DFT results

Q: What does r2SCAN meta-GGA give for Mg2PtGa8 (P4/mmm, #123)?
A: The nearest neighbours (Pt–Ga) is 2.57 Å, the nearest neighbours (Ga–Ga) is 2.81 Å and the nearest neighbours (Mg–Ga) is 2.89 Å.

Q: What does r²SCAN+rVV10 give for K2HoScTe4 (P2/m, #10)?
A: The nearest neighbours (Sc–Te) is 2.97 Å, the nearest neighbours (Ho–Te) is 3.05 Å and the nearest neighbours (K–Te) is 3.43 Å.